Simulation summary

compound & symmetry & functional & formation energy [eV per atom] & experiment \\
\hline
Cu2MgO4 & Fd-3m & r2SCAN+U & -1.26 & - \\
Pb2Ta2CS2 & R-3m & rev-vdW-DF2 & -0.71 & - \\
SiO2 (silicon dioxide) & R-3c & r2SCAN meta-GGA & -2.91 & SiO2 (alpha, P3121): formation enthalpy = -910.94 kJ/mol (298 K) \\
BaBO3 & Pnma & r2SCAN meta-GGA & -2.56 & - \\
CuKSb2Te4 & R3m & r2SCANh & -0.33 & - \\
Fe3Mn5Si16 & Cm & r2SCAN meta-GGA & -0.23 & - \\
Al6O19P4 & C2 & PBE0 & -2.82 & - \\
cubic scandia & Ia-3 & r2SCAN0 & -3.95 & formation enthalpy = -3.9774 eV/atom (298 K) \\
TaSi & Pnma & r2SCAN meta-GGA & -0.42 & - \\
Al2Cu2Dy & I4/mmm & DFT (PBEsol) & -0.42 & - \\
CsGd2AgS4 & Cmcm & r2SCAN+rVV10 & -1.83 & - \\
ScTiN2 & R-3m & DFT (PBEsol) & -2.01 & - \\
CuBF5 & C2/c & r2SCAN+U+rVV10 & -2.56 & - \\
Al3Si9O3N13 & P63/m & r2SCAN meta-GGA & -1.64 & - \\
ordered Cd0.25Zn0.75Sb2 & C2 & r2SCAN meta-GGA & -0.08 & - \\
V5B6 & Cmmm & r2SCAN meta-GGA & -0.89 & - \\
ScZr3 & Pm-3m & r2SCAN meta-GGA & 0.06 & - \\
LiAlTe2 (lithium aluminum telluride) & I-42d & r2SCAN meta-GGA & -0.86 & - \\
Al6Mn3C2 & I4/mmm & r2SCAN meta-GGA & -0.14 & - \\
Bi5Rb11O12 & Cm & r2SCAN+rVV10 & -1.44 & - \\
InNi2PaPr & Cmmm & r2SCAN meta-GGA & -0.44 & - \\
P2Cl14As4 & P-1 & rev-vdW-DF2 & -0.71 & - \\
Nb2Si3As & P4mm & r2SCAN meta-GGA & -0.53 & - \\
Th3Si2Se & Immm & r2SCAN meta-GGA & -1.16 & - \\